DFT results

DFT-LDA predicts that C11b NbSi2 (space group I4/mmm, no. 139) (under biaxial strain of +0.5% in the (001) plane) has a (001) out-of-plane strain of -0.242 %.